Computed values

At the r2SCAN level, Cs2KHgH4F in I4/mcm, #140 shows a total magnetic moment per atom of 0.0 μ_B/atom.

According to r2SCAN+D4, YBiS2I2 in Pmm2, #25 has a total magnetic moment per atom of 0.0 μ_B/atom.

At the r2SCAN+rVV10 level, LiLaTe2 in R-3m shows a total magnetic moment per atom of 0.0 μ_B/atom.

According to r2SCAN, Ca3Y(BO3)3 in Ama2, #40 has a total magnetic moment per atom of 0.0 μ_B/atom.

According to r2SCAN+rVV10, Ca3Mg2Cu2As4 in P-3m1, #164 has a total magnetic moment per atom of 0.0 μ_B/atom.

According to r2SCAN, Cs2HfBrCl5 in Cm has a total magnetic moment per atom of 0.0 μ_B/atom.

According to PBEsol, HfNi4P2 in P42/mnm has a total magnetic moment per atom of 0.0 μ_B/atom.

According to r2SCAN, AgMoO2(AsO4) in Pna21 has a total magnetic moment per atom of 0.0 μ_B/atom.

At the r2SCAN level, LiTc2Rh3 in Amm2, #38 shows a total magnetic moment per atom of 0.0 μ_B/atom.

According to r2SCAN+rVV10, PdAs in P63/mmc, #194 has a total magnetic moment per atom of 0.0 μ_B/atom.

At the r2SCAN+rVV10 level, K3Sb7 in R3m shows a total magnetic moment per atom of 0.0 μ_B/atom.

At the r2SCAN level, ThIr2BeB in I4mm shows a total magnetic moment per atom of 0.0 μ_B/atom.

At the r2SCAN+rVV10 level, TlInS2-III in P63/mmc shows a total magnetic moment per atom of 0.0 μ_B/atom.

At the r2SCAN level, Ca3Au4Ga7 in Immm shows a total magnetic moment per atom of 0.0 μ_B/atom.

According to r2SCAN+rVV10, InGe4SeBr2 in P-3m1, #164 has a total magnetic moment per atom of 0.0 μ_B/atom.

At the r2SCAN level, Zr3Co in Cmcm, #63 shows a total magnetic moment per atom of 0.0 μ_B/atom.